First-principles data

According to r²SCAN on r²SCAN+rVV10 geometries, a freestanding ZrO₂ membrane with (001) faces and 6 cation layers, derived from the monoclinic P21/c polymorph (2×1 cell, bare, doped with 1 Ca for Zr and 1 O vacancy per 54 Å² cell, dopants in the second cation layer) (remark: not checked against measurements; includes a move of the O vacancy to the surface) has a Ca solution energy with rock-salt CaO as the Ca source and monoclinic ZrO₂ as the sink of 0.329 eV per Ca and a doping-induced change in the vacuum level difference (dopant-side surface minus opposite surface) of -1.16 eV.